- clean Ru(0001) surface, tetrakis(dimethylamido)hafnium adsorbed on a full inhibitor layer of thiophene (bound by thiophene → C4H4S*; 2.5 per nm²), in-plane cell area 1.57 nm², pressure of the gas 10 Pa: transition-state theory on rev-vdW-DF2//r2SCAN+rVV10 (remark: not checked against measurements; with estimated vibrations) log10 θ$_{mol}$,eq (fractional, non-reactive) at 250 °C -10.9
- amorphous Al$_{2}$O$_{3}$ with 7.2 OH/nm², bis(ethylcyclopentadienyl)ruthenium adsorbed on a full inhibitor layer of butylphosphonic acid (bound by BuPO3H2 + OH* → PC4H10O3* + H2O; 5.4 per nm²), in-plane cell area 1.11 nm², pressure of the gas 10 Pa: transition-state theory on rev-vdW-DF2//r2SCAN+rVV10 (remark: not checked against measurements; one patch of a glass that a learned potential made; the reference layer relaxed to a lower form; the slab has a lower form; with estimated vibrations) log10 θ$_{mol}$,eq (fractional, non-reactive) at 250 °C -8.8
- amorphous HfO$_{2}$ with 6.7 OH/nm², bis(dimethylamino)dimethylsilane adsorbed, in-plane cell area 1.19 nm², pressure of the gas 10 Pa: transition-state theory on rev-vdW-DF2//r2SCAN+rVV10 (remark: not checked against measurements; one patch of a glass that a learned potential made) log10 θ$_{mol}$,eq (fractional, non-reactive) at 250 °C -7.7
- Cu$_{2}$O(100) with 5.6 bridging OH/nm² (model of native copper oxide), bis(2,4-dimethylpentadienyl)ruthenium adsorbed, in-plane cell area 1.43 nm², pressure of the gas 10 Pa: transition-state theory on rev-vdW-DF2//r2SCAN+rVV10 (remark: not checked against measurements) log10 θ$_{mol}$,eq (fractional, non-reactive) at 250 °C -7.6
- amorphous SiO2 with 4.1 OH per nm², MoCl5 adsorbed on a full inhibitor layer of acetic acid (bound by AcOH + OH* → C2H3O2* + H2O; 3.4 per nm²), 1.45 nm² cell, gas at 10 Pa: transition-state theory on optB88-vdW//r2SCAN+rVV10 (remark: not checked against measurements; one patch of a glass that a learned potential made; the slab has a lower form; with estimated vibrations) log10 θ$_{mol}$,eq (fractional, non-reactive) at 400 °C -4.8
- clean Mo(110) surface, bis(tert-butylimido)bis(dimethylamido)molybdenum adsorbed on a full inhibitor layer of 3-hexyne (bound by hexyne → C6H9* + ½ H2; 3.3 per nm²), less one molecule per cell,, in-plane cell area 1.54 nm², pressure of the gas 10 Pa: transition-state theory on optB88-vdW//r2SCAN+rVV10 (remark: not checked against measurements; with estimated vibrations) log10 θ$_{mol}$,eq (fractional, non-reactive) at 250 °C -5.5
- a-Si$_{3}$N$_{4}$ with an areal density of 4.3 per nm² for NH$_{2}$ and 4.3 per nm² for NH, MoO2Cl2 adsorbed on a full inhibitor layer of trichloro(propyl)silane (bound by Si(nPr)Cl3 + H* → SiC3H7Cl2* + HCl; 2.6 per nm²), less one molecule per cell,, in-plane cell area 1.16 nm², pressure of the gas 10 Pa: transition-state theory on HSE06-D3(BJ)//r2SCAN+rVV10 (remark: not checked against measurements; one patch of a glass that a learned potential made; the slab has a lower form; with estimated vibrations) log10 θ$_{mol}$,eq (fractional, non-reactive) at 400 °C -8.0
- clean Cu(111) surface, tricarbonyl(trimethylenemethane)ruthenium adsorbed on a full inhibitor layer of methanethiol (bound by MeSH → CH3S* + ½ H2; 6.1 per nm²), in-plane cell area 1.48 nm², pressure of the gas 10 Pa: transition-state theory on r2SCAN+rVV10 (remark: not checked against measurements; with estimated vibrations) log10 θ$_{mol}$,eq (fractional, non-reactive) at 250 °C -9.7
- bare C54-TiSi2(001), dicarbonyl(methylcyclopentadienyl)(nitrosyl)molybdenum adsorbed, 1.57 nm² cell, gas at 10 Pa: transition-state theory on r2SCAN+rVV10 (remark: not checked against measurements; the adsorbed molecule has a nearly broken bond; the slab has a lower form) log10 θ$_{mol}$,eq (fractional, non-reactive) at 250 °C 0.0
- bare TiN(100), tricarbonyl(trimethylenemethane)ruthenium adsorbed on a full inhibitor layer of acetic acid (bound by AcOH → C2H3O2* + ½ H2; 5.6 per nm²), less one molecule per cell,, 1.78 nm² cell, gas at 10 Pa: transition-state theory on r2SCAN+rVV10 (remark: not checked against measurements; with estimated vibrations) log10 θ$_{mol}$,eq (fractional, non-reactive) at 250 °C -3.2
- clean W(110) surface, bis(diethylamino)silane adsorbed on a full inhibitor layer of aniline (bound by aniline → C6H6N* + ½ H2; 2.0 per nm²), in-plane cell area 1.48 nm², pressure of the gas 10 Pa: transition-state theory on r2SCAN+rVV10 (remark: not checked against measurements; with estimated vibrations) log10 θ$_{mol}$,eq (fractional, non-reactive) at 250 °C 0.0
- Si$_{0.5}$Ge$_{0.5}$(100)-(2×1):Cl (1 Cl per dimer atom), Ge2H6 adsorbed, in-plane cell area 1.22 nm², pressure of the gas 10 Pa: transition-state theory on optB88-vdW//r2SCAN+rVV10 (remark: not checked against measurements; a lower, reacted state exists; one random arrangement of the alloy) log10 θ$_{mol}$,eq (fractional, non-reactive) at 250 °C -8.9
- bare Ir(111), MoOCl4 adsorbed, 1.02 nm² cell, gas at 10 Pa: transition-state theory on optB88-vdW//r2SCAN+rVV10 (remark: not checked against measurements; a lower, reacted state exists; the adsorbed molecule has a nearly broken bond) log10 θ$_{mol}$,eq (fractional, non-reactive) at 250 °C 0.0